compound  symmetry  theory  enthalpy of formation [eV atom⁻¹]  lab value
rock salt GeAs  -  r2SCAN+D4  0.13  -
LaMn12B6  R-3m  DFT-LDA  -0.24  -
NaLiCr2S4  Imma  DFT (r2SCAN)  -1.25  -
CaCo4O5  C2/c  r2SCAN+U  -1.58  -
AlHSe  P3m1  r2SCAN+rVV10  -0.53  -
Co6NiPt  Fm-3m  DFT (r2SCAN)  -0.02  -
Ba2FeO3  Immm  r2SCAN+U  -2.46  -
AgPdO3  Cmmm  DFT (r2SCAN)  -0.36  -
Cs2Ba3I8  C2  r2SCAN+rVV10  -1.96  -
rock salt NaCl  Fm-3m  r2SCAN+rVV10  -2.15  formation enthalpy -410.9 kJ/mol (rock salt (B1), 298 K)
Ga4SnTeSe4  R3m  r2SCAN+rVV10  -0.55  -
NaCrH4  P21  hybrid DFT (HSE06)  -0.08  -
RbRuSe2  C2/c  DFT (r2SCAN)  -0.70  -
Fe3GaAs  P-6m2  DFT (PBE)  -0.10  -
BeZn2P2  P42/nmc  r2SCAN+rVV10  -0.21  -
Ba2PtI2  Pnma  r2SCAN+rVV10  -1.53  -